DFT results

* TiHfP (P31m), Mn_Hf center, substituted fraction x = 1/9: r2SCAN a 6.760 Å, c 3.614 Å, average distance from the dopant site to its 11 nearest neighbors 2.848 Å, volumetric strain based on volume per atom -0.553 %